Compound; Space group; System; Theory; Remark; Surface formation energy [J/m²]
Ru-Cu-Al compound Ru3CuAl6; Amm2, No. 38; (010) surface, 8.7 Å film; TM; doubtful: it includes the strain energy of another functional's geometry; 2.02